DFT results

GdCo2Ge2 in I4/mmm by PBEsol+DMFT (remark: not the ground state) -> largest long-lived d-shell local moment in the paramagnetic state 0.196 Bohr magnetons, largest unscreened (instantaneous) d-shell local moment 1.413 Bohr magnetons, quasi-particle mass in units of the bare band mass 1.326